Ti5Si3 in No. 193, Mn5Si3-type structure, in shear on (01-10) along [2-1-10], other stresses relaxed; r²SCAN (remark: run without spin, though a magnetic state lies lower at the highest stress); length of the most stretched Ti–Ti bond at 0% shear strain: 3.114 angstrom; length of the most stretched Ti–Ti bond at 1.4% shear strain: 3.140 angstrom; length of the most stretched Ti–Ti bond at 3.5% shear strain: 3.180 angstrom; length of the most stretched Ti–Ti bond at 7% shear strain: 3.252 angstrom; length of the most stretched Ti–Ti bond at 10.5% shear strain: 3.331 angstrom; length of the most stretched Ti–Ti bond at 14% shear strain: 3.411 angstrom